{"formula": "tetragonal Cs2MgCl4", "sg": "I4/mmm, tetragonal", "case": "(100) face, 12.6 Å film", "xc": "LAK", "IP [eV]": 6.06}
{"formula": "Ag3Cl4F2", "sg": "Imm2", "xc": "r²SCAN+D3(BJ)", "cell volume per atom [A^3/atom]": 20.9}
{"formula": "La4LuScO9", "sg": "Cm", "case": "F substituting for O (site 7 of 9), 1 in 18", "xc": "mBEEF", "calculated widest band gap in the vicinity of the Fermi level [eV]": 3.531, "calculated HOMO-LUMO gap [eV]": 0.697}
{"formula": "Nb2WVS8", "sg": "Pmm2", "case": "neutral V-on-Nb antisite (site 1 of 2), 24-atom cell", "xc": "rVV10", "density of states N(E) averaged over approximately EF ± 0.4 eV [states/eV per atom]": 0.521, "spin polarisation near the Fermi level [%]": -9.24, "net magnetic moment of the simulation cell (spin only) [μB]": 3.428, "largest local spin magnetic moment μ_spin [μB]": 1.078}
{"formula": "orthorhombic AlBNP", "sg": "Pmc21, orthorhombic", "xc": "GGA-PBEsol", "calculated widest band gap in the vicinity of the Fermi level [eV]": 0.637, "calculated HOMO-LUMO gap [eV]": 0.637}
{"formula": "triclinic Na2ZrGe2O7", "sg": "P-1, triclinic", "case": "S_{O} defect (site 4 of 7), 1 in 14", "xc": "HLE16", "calculated widest band gap in the vicinity of the Fermi level [eV]": 4.141, "calculated HOMO-LUMO gap [eV]": 4.141}
{"formula": "ScCuIn", "sg": "P63/mmc", "xc": "HSE06 hybrid DFT", "density of states N(E) averaged over approximately EF ± 0.4 eV [states/eV per atom]": 0.518}
{"formula": "monoclinic NaAuS2O8", "sg": "P21/c, monoclinic", "case": "neutral S_{Au} defect, 48-atom cell", "xc": "HSE06 hybrid DFT", "mean outward displacement of first-shell atoms from the defect site [Å]": 0.001, "displacement d_max of the most displaced host atom [Å]": 0.440}
{"formula": "orthorhombic ZrSnS3Se", "sg": "Pmn21, orthorhombic", "xc": "rVV10", "polycrystalline shear modulus in the Voigt-Reuss-Hill approximation [GPa]": 16.67, "modulus of elasticity (Hill average) [GPa]": 43.25, "polycrystalline Poisson's ratio ν (Hill average)": 0.297}
{"formula": "beta-U2N3", "case": "(0001) face, 17.0 Å film", "xc": "GGA-PBEsol", "WF [eV]": 3.99}
{"formula": "tetragonal Ta4GaP", "sg": "P4/mcc, tetragonal", "case": "Al_{Ga} defect, 1 in 4", "xc": "r2SCAN meta-GGA", "density of states N(E) averaged over approximately EF ± 0.4 eV [states/eV per atom]": 0.503}
{"formula": "tetragonal Mn2Co5Ni", "sg": "I4/mmm, tetragonal", "case": "vanadium incorporated on the Mn sublattice, 1 in 8", "xc": "r2SCAN meta-GGA", "remark": "doubtful", "substitution energy E_sub [eV]": -0.16}
{"formula": "cubic Fr2NbBr6", "sg": "Fm-3m, cubic", "case": "(111) face, 12.4 Å film", "xc": "GGA-PBEsol", "density of states N(E) averaged over approximately EF ± 0.2 eV [states/eV per atom]": 1.223}
{"formula": "triclinic Au3Te6Br2Cl", "sg": "P1, triclinic", "xc": "r²SCAN+D3(BJ)", "polycrystalline shear modulus in the Voigt-Reuss-Hill approximation [GPa]": 10.94, "modulus of elasticity (Hill average) [GPa]": 29.84, "maximum phonon frequency at Γ (simulation cell) [cm⁻¹]": 174.9, "ΔE_mix vs. Cm AuTe2Cl and Cm AuTe2Br [meV/atom]": 1.664, "polycrystalline Poisson's ratio ν (Hill average)": 0.363, "aggregate compressional wave velocity VP [km s⁻¹]": 2.638}
{"formula": "trigonal Sc2Hf3N4", "sg": "P-3m1, trigonal", "case": "Bi_{Hf} defect (3-fold site), 1 in 12", "xc": "r2SCAN meta-GGA", "substitution energy E_sub [eV]": 3.04}
{"formula": "α-SrUO4", "case": "(11-20) face, 5.8 Å film", "xc": "MVS", "electron affinity [eV]": 2.91}